DFT results

According to DFT-PBEsol, AlB$_4$N$_5$ (space group R3m) ((0001)-plane biaxial strain: -1%) has a lowest zone-centre optic mode frequency (negative when imaginary) of 171.7 1/cm, an orientation-averaged phonon thermal conductivity at 300 K of 231.3 W/(m·K), a lattice thermal conductivity κ$_⊥$ (normal to c) at 300 K of 306.1 W/(m·K) and an isotopically pure lattice thermal conductivity κ$_{pure}$ at 300 K, averaged over x, y and z of 283.6 W/(m·K). At the DFT (r2SCAN) level, Th4N4I3Br (space group I4mm) shows a lowest zone-centre optic mode frequency (negative when imaginary) of 55.84 1/cm, a relative permittivity ε$_r$ (electronic contribution, averaged over directions) of 5.195, a mean long-wavelength refractive index of 2.279 and a birefringence n$_∥$ − n$_⊥$ relative to the optic axis of -0.324. At the HISS+SOC level, La$_2$CuGe (space group Fm$\bar{3}$m) shows a lowest zone-centre optic mode frequency (negative when imaginary) of 74.65 1/cm. According to DFT-PBEsol, WC-type MoP (shear strain of +3% between the [0001] and [11$\bar{2}$0] directions) has a lowest zone-centre optic mode frequency (negative when imaginary) of 384.1 1/cm, an electron-phonon coupling constant λ of 0.271 and an average distance an electron travels between collisions at 300 K of 11.04 nm.